First-principles data

Formula & Symmetry & Case & Method & Result \\
\hline
tetragonal Gd4Cu2O & #139 & - & r2SCAN+rVV10 & Wad on Mg(0001) (r²SCAN+rVV10) 1.61 J/m2; r2SCAN+rVV10 interfacial energy with Mg(0001) 0.31 J/m2; r2SCAN+rVV10 wetting ratio with Mg(0001) 1.14 \\
trigonal Ta6CN2 & #162 & partner: Mg(0001) & r2SCAN+rVV10 & Wad on Mg(0001) (r²SCAN+rVV10) 2.36 J/m2; r2SCAN+rVV10 wetting ratio with Mg(0001) 1.67; r2SCAN+rVV10 interfacial energy with Mg(0001) 0.87 J/m2 \\
hexagonal Hf6IrSb2 & #189 & partner: Mg(0001) & r2SCAN+rVV10 & Wad on Mg(0001) (r²SCAN+rVV10) 2.27 J/m2; r2SCAN+rVV10 wetting ratio with Mg(0001) 1.60 \\
trigonal Nb6CN2 & #149 & partner: Mg(0001) & r2SCAN+rVV10 & Wad on Mg(0001) (r²SCAN+rVV10) 3.25 J/m2 \\
orthorhombic Nd2PtSi3 & #69 & partner: Mg(0001), face: (0 0 1) & r2SCAN+rVV10 & Wad on Mg(0001) (r²SCAN+rVV10) 2.15 J/m2 \\
hexagonal Hf6PtAlSb & #174 & partner: Mg(0001) & r2SCAN+rVV10 & Wad on Mg(0001) (r²SCAN+rVV10) 2.33 J/m2; r2SCAN+rVV10 wetting ratio with Mg(0001) 1.64 \\
trigonal Sc2Mg2N & #164 & - & r2SCAN+rVV10 & Wad on Mg(0001) (r²SCAN+rVV10) 2.55 J/m2; r2SCAN+rVV10 wetting ratio with Mg(0001) 1.80 \\
D022 VAl3 & I4/mmm & partner: Mg(0001) & r2SCAN+rVV10 & Wad on Mg(0001) (r²SCAN+rVV10) 1.82 J/m2; r2SCAN+rVV10 wetting ratio with Mg(0001) 1.29; r2SCAN+rVV10 interfacial energy with Mg(0001) 0.79 J/m2 \\
cubic Ti4Be2O & #227 & partner: Mg(0001) & r2SCAN+rVV10 & Wad on Mg(0001) (r²SCAN+rVV10) 2.54 J/m2 \\
cubic Ti4W2O & #227 & partner: Mg(0001), face: (1 1 1) & r2SCAN+rVV10 & Wad on Mg(0001) (r²SCAN+rVV10) 2.98 J/m2; r2SCAN+rVV10 wetting ratio with Mg(0001) 2.10 \\
cubic Sc3InO & #221 & partner: Mg(0001) & r2SCAN+rVV10 & Wad on Mg(0001) (r²SCAN+rVV10) 2.05 J/m2; r2SCAN+rVV10 wetting ratio with Mg(0001) 1.45 \\
trigonal YMg2N2 & #164 & - & r2SCAN+rVV10 & Wad on Mg(0001) (r²SCAN+rVV10) 1.40 J/m2; r2SCAN+rVV10 interfacial energy with Mg(0001) -0.33 J/m2; r2SCAN+rVV10 wetting ratio with Mg(0001) 0.99 \\
rhombohedral Ba3ThN2Br & #160 & partner: Mg(0001) & r2SCAN+rVV10 & Wad on Mg(0001) (r²SCAN+rVV10) 1.55 J/m2 \\
Sc2InO & P63/mmc & partner: Mg(0001), face: (0 0 1) & r2SCAN+rVV10 & Wad on Mg(0001) (r²SCAN+rVV10) 2.63 J/m2 \\